Computed values

Within rev-vdW-DF2, Ta(CH3)Br4/Al3Ta(110) (Al-terminated) is found to have a Bader net charge Q_ads of -1.67 e, a ΔΦ upon adsorption (1 adsorbate per 1.4 nm²) of 0.51 eV and an upper end of the adsorbate's harmonic vibrational spectrum of 3019 cm^-1.
SiHMe3 adsorbed on fluorinated α-Al2O3(0001), with 15.3 bridging F per nm² (molecular adsorption, coverage 0.73 nm⁻²) was studied in r2SCAN+rVV10, where its sum of the net atomic Bader charges over the adsorbate equals 0.03 e and its VL shift upon adsorption equals -0.12 eV.
Mo(C6H6)2 on amorphous HfO2 with 6.7 OH/nm² (molecular adsorption, coverage 0.84 nm⁻²) was studied in r2SCAN+rVV10 (remark: one small patch, and a learned potential made the glass), where its sum of the net atomic Bader charges over the adsorbate equals 0.03 e and its VL shift upon adsorption equals -0.13 eV.
Within rev-vdW-DF2, CO-precovered Rh(111) (9.9 CO per nm²) with adsorbed HCOO (supercell area of 1.01 nm²) is found to have a Bader net charge Q_ads of -0.44 e, a work-function difference between the surface with and without the adsorbate of -0.44 eV and an upper end of the adsorbate's harmonic vibrational spectrum of 2991 cm^-1.
Within rev-vdW-DF2, Ir(111) with adsorbed IrCl is found to have a Bader net charge Q_ads of -0.12 e, a ΔΦ upon adsorption (1 adsorbate per 1.03 nm²) of 0.07 eV and an upper end of the adsorbate's harmonic vibrational spectrum of 387 cm^-1.
fluorinated m-ZrO2(-111) (18.0 F/nm²) with adsorbed CO (molecular adsorption, coverage 0.75 nm⁻²) was studied in r2SCAN+rVV10 (remark: the surface is metastable, as it has a lower form), where its sum of the net atomic Bader charges over the adsorbate equals 0.05 e and its VL shift upon adsorption equals -0.22 eV.
Within rev-vdW-DF2, BCl2 adsorbed on W(110) (remark: some starts fell apart, so it may be short-lived) is found to have a Bader net charge Q_ads of -0.88 e, a ΔΦ upon adsorption (1 adsorbate per 1.14 nm²) of -0.16 eV and an upper end of the adsorbate's harmonic vibrational spectrum of 633 cm^-1.
Within rev-vdW-DF2, Ta(HI)NI adsorbed on N-terminated ε-TaN(10-11) (remark: some starts fell apart, so it may be short-lived) is found to have a Bader net charge Q_ads of -0.83 e, a ΔΦ upon adsorption (1 adsorbate per 1.12 nm²) of -0.18 eV and an upper end of the adsorbate's harmonic vibrational spectrum of 1761 cm^-1.